DFT results

Calculations on ScTiO₃ (Pnma) with DFT-r2SCAN yield an E_form of -3.44 eV per atom.
Calculations on IrPtB2 (P-6m2) with DFT-r2SCAN yield a net spin moment of 0.00 Bohr magnetons per atom.
With r2SCAN+U, we obtain for VOF (P42/m) a net spin moment of 0.67 Bohr magnetons per atom.
With DFT-HSE06, we obtain for lanthanum sulfochloride (P2₁/c) a computed direct band gap of 4.05 eV.
Calculations on MgCuAs (Pnma) with DFT-r2SCAN yield a computed bandgap energy of 0.00 eV.
Calculations on NiRhVO5 (C2/c) with r2SCAN+U yield an E_form of -1.64 eV per atom.
With DFT-r2SCAN, we obtain for PbAuF₈ (P1̄) a computed direct band gap of 0.61 eV.
Calculations on (As₂I₄)(NH₃) (P1) with r2SCAN+D4 yield a net spin moment of 0.00 Bohr magnetons per atom.
Calculations on NaTiO(AsO4) (P21/c) with DFT-r2SCAN yield a mean atomic volume of 12.1 Å³/atom.
With DFT-r2SCAN, we obtain for HoBi₄Sb₁₂ (R3̄m) (remark: 4f moments left out) a net spin moment of 0.00 Bohr magnetons per atom.
Calculations on Eu₂SnSb₂H₂ (P4̄m2) with DFT-PBE yield a mean atomic volume of 23.8 Å³/atom.
Calculations on K₄Fe(CN)₅ (Cm) with DFT-r2SCAN yield a density of 1.86 g/cc, an energy relative to competing phases of 235 meV atom⁻¹ and a cohesive energy of the solid of 4.85 eV per atom.
With DFT-r2SCAN, we obtain for Li9Al4As7 (F-43m) an E_form of -0.61 eV per atom.
Calculations on TaWNi (P4/nmm) with DFT-PBE yield an E_form of -0.20 eV per atom.
Calculations on Li2NiMn3O8 (R-3m) with r2SCAN+rVV10 yield a computed bandgap energy of 0.71 eV.
With r2SCAN+rVV10, we obtain for Cs₂Ac₃SbTe₄ (R3̄m) a mean atomic volume of 44.2 Å³/atom.
Calculations on Ag₂RaGeS₄ (I4̄2m) with DFT-HSE06 yield a computed bandgap energy of 1.71 eV.
With G0W0 with the Wannier-Mott model (from r2SCAN), we obtain for NaBaP (P6̄2m) (remark: with the binding by the Wannier-Mott model) a computed G0W0+BSE optical gap of 1.78 eV.
Calculations on Ruddlesden–Popper Ca₃Mn₂O₇ (Cmc2₁) with r2SCAN+U yield an E_form of -2.68 eV per atom.
Calculations on Mg5Ir2Pt (I4/mcm) with DFT-r2SCAN yield a density of 8.12 g/cc, an energy relative to competing phases of 95 meV atom⁻¹, a cohesive energy of the solid of 3.97 eV per atom and a DOS(EF) of 0.34 per eV per atom.
With DFT-r2SCAN, we obtain for NaAgMnI₄ (I4̄) a mean atomic volume of 40.1 Å³/atom.
Calculations on TiICl₂ (C2/m) with r2SCAN+U yield a mean atomic volume of 30.4 Å³/atom.
With DFT-PBE, we obtain for K₂Ni₃Te₄ (Fmmm) a density of 4.87 g/cc, an energy relative to competing phases of 29 meV atom⁻¹ and a cohesive energy of the solid of 3.29 eV per atom.
Calculations on Ca2ScSbO6 (R3) with DD-r2SCANH with spin-orbit coupling yield a DD-r2SCANH minimum direct gap minus fundamental gap of 0.00 eV.
Calculations on Tl₂Lu₃AsSe₄ (R3̄m) with r2SCAN+rVV10 yield a mean atomic volume of 26.6 Å³/atom.
Calculations on Ni₃Hg₂S₂ (I2₁3) with DFT-r2SCAN (remark: the magnetic order is undecided) yield a max. atomic moment of 0.21 μ_B, a magnetization of 0.07 T, an abs(P(EF)) of 15 % and an energetic preference for ferromagnetism over the lowest-lying alternative ordering of 4 meV per magnetic atom.
Calculations on Li₂AgAs (P6₃/mmc) with r2SCAN+rVV10 yield a computed bandgap energy of 0.00 eV.
With DFT-r2SCAN, we obtain for TiFe₂Al₅ (I4/mmm) a net spin moment of 0.56 Bohr magnetons per atom.
With DFT-r2SCAN, we obtain for MgIrZn₂ (I4/mmm) a net spin moment of 0.00 Bohr magnetons per atom.
Calculations on V₃Mn₃BeSi₂ (P6̄2m) with DFT-r2SCAN yield a density of 5.62 g/cc, a cohesive energy of the solid of 4.45 eV per atom and a DOS(EF) of 0.586 per eV per atom.
With DFT-r2SCAN, we obtain for LaC₉ (P6/mmm) a net spin moment of 0.00 Bohr magnetons per atom.
Calculations on Ba2SbCl (R-3m) with DD-r2SCANH with spin-orbit coupling yield a DD-r2SCANH minimum direct gap minus fundamental gap of 0.21 eV.